Simulation summary

* amorphous In-Ga-O with In:Ga = 2:1, Ga atom (neighbours O at 1.82, 1.86 and 1.94 Å; H at 1.66 Å; nearest metal In at 3.16 Å; 1.66 Å from the defect) at an O vacancy holding one H (charge +1; as H on metal; the missing O was bonded to 2 In and 1 Ga; nearest metals Ga at 1.9 Å, In at 2.1 Å, In at 2.4 Å, Ga at 3.0 Å and In at 3.1 Å): r2SCAN ΔSCF (remark: not checked against measurements; a learned potential made the glass; without the cell's charged background, about 0.2 eV higher per unit of positive charge) XPS chemical shift ΔEb of the Ga 2p level relative to its mean in the defect-free film 0.38 eV
* amorphous In-Zn-O with In:Zn = 5:1, In atom (bonded to 6 O at 2.08 to 2.58 Å), non-defective cell, melt-quench realization 7: LAK on r2SCAN geometries (remark: such values missed their lab check, which had only other elements; a learned potential made the glass) ¹¹⁵In C_Q -252 MHz
* gas-phase dissociative electron attachment e⁻ + Se(NHMe)(NEtMe) → Se(NEtMe) + NHMe⁻: ωB97M-V//ωB97X-D3(BJ) (remark: not checked against measurements) thermochemical reaction threshold ΔE(0 K) 1.61 eV
* reaction Ru(cymene)(chd)* + O* → Ru(cyclo[CH2CHCHCHCHCH])(cymene)* + OH* on Ru(10-15) precovered with 5.9 O per nm², 1.69 nm² cell, chd: 1,3-cyclohexadiene, cymene: p-cymene: rev-vdW-DF2 (remark: the barrier may be far too high, as the path may not begin at the reactant's lowest pose; the layer rearranges into a higher form than its reference, and a lower one may exist; the search may have missed a lower arrangement of the layer) C-H bond length in the transition state (breaking bond) 1.36 angstrom, H–O distance in the transition state, forming bond 1.37 angstrom, modulus of the imaginary harmonic frequency of the transition structure on a rigid slab 1358 cm⁻¹, Bader charge on the adsorbate in the transition state (net) -0.95 e, ΔE_ZPE‡ for the forward reaction -0.14 eV